First-principles data

Compound  Symmetry  System  Theory  Remark  Result
YGaN$_2$(11$\bar{2}$0) slab  P3m1  film 7.0 angstroms in thickness  HSEsol  doubtful: it includes the strain energy of another functional's geometry  surface energy 0.90 J/m²
Ag$_4$GaSn  C2/m  -  HISS  -  density of states within about 0.4 eV of the Fermi level 0.251 states/eV per atom